DFT (PBEsol) gives rhombohedral In2N5Sc3 (R3m) (constrained to the Ga2Sc3N5 lattice) an ε(0) of 11.3.
r2SCAN+D3(BJ)-ATM gives Zn4TaNbN6 (Cm) an ε(0) of 12.8.
r2SCAN+D3(BJ) predicts that tetragonal KN3 has an ε(0) of 5.0. In experiments on it, the static permittivity is 6.9.
DFT (PBEsol) predicts that MgZn3SSe3 (Pmm2) has an ε(0) of 9.3.
DFT (PBEsol) gives rhombohedral InS3Y (R3c) an ε(0) of 19.1.
r2SCAN meta-GGA predicts that tetragonal BaFNaSe (P4/nmm) has an ε(0) of 10.5.
DFT (PBEsol) gives monoclinic Al2Na2OSe3 (C2) an ε(0) of 10.6.
DFT (PBEsol) predicts that trigonal Ca2Cl2Te (P-3m1) (constrained to the Sr2TeCl2 lattice) has an ε(0) of 17.6.
DFT (PBEsol) predicts that triclinic InPS3Se (P1) (under uniaxial strain of -3% in the [001] direction) has an ε(0) of 10.3.
DFT (PBEsol) predicts that Mg2SiGeAs4 (I-4) (remark: doubtful) has an ε(0) of 13.5.
r2SCAN meta-GGA gives monoclinic MgNaO2Rb (C2/c) (pressurized to 5 GPa) an ε(0) of 8.9.
r2SCAN meta-GGA predicts that tetragonal As3Cs2Mg4Na2P (I4mm) (pressurized to 2 GPa) has an ε(0) of 11.7.
DFT (PBEsol) predicts that cubic spinel CdIn2O4 (biaxially strained by +1% in the (110) plane) (remark: doubtful) has an ε(0) of 11.6.
DFT (PBEsol) predicts that orthorhombic SSeSr4Te2 (Cmmm) has an ε(0) of 14.9.
r2SCAN meta-GGA predicts that MgGaAlSeS2Te (P1) (+1.6% biaxial strain in the (001) plane, other dimensions held) has an ε(0) of 8.3.
DFT (PBEsol) predicts that tetragonal H4PtSr2 (I4/mmm) (remark: doubtful) has an ε(0) of 16.1.
DFT (PBEsol) gives Sc2AlInO6 (P21/c) an ε(0) of 29.7.
DFT (PBEsol) gives monoclinic BLuS3 (C2/m) an ε(0) of 14.1.
r2SCAN meta-GGA predicts that monoclinic LuRb2SbTe4 (P2/m) has an ε(0) of 26.7.
DFT (PBEsol) predicts that monoclinic O3Sc2 (C2/m) has an ε(0) of 20.2. As measured, O3Sc2 (phase not stated) has a static permittivity of 14 (single crystal, 298 K, 50 Hz to 50 kHz).
r2SCAN meta-GGA predicts that SiGeO4 (I-4) has an ε(0) of 4.3.
r2SCAN meta-GGA gives 27R-CSi (R3m) (under uniaxial strain of -2% in the [0001] direction) an ε(0) of 9.9. In experiments on unstrained CSi (hexagonal, P63mc), the static permittivity is 9.66.
DFT (PBEsol) gives Li2Al2Se3Te (C2) an ε(0) of 7.9.
r2SCAN+D4 gives orthorhombic BrClCs2I2Mg (Immm) an ε(0) of 8.0.